Calculated properties

Within r2SCAN+rVV10, C4H6LiN3O6 (#2) is found to have an energy separation between the two highest valence bands of 0.00 eV.
Within r2SCAN+U+rVV10, RbSn2VBr8 (#2) is found to have a band center ε_3d − E_VBM of occupied V states of -1.91 eV, a Br 4p orbital occupancy per atom of 5.4 and a band center ε_4p − E_VBM of occupied Br states of -2.21 eV.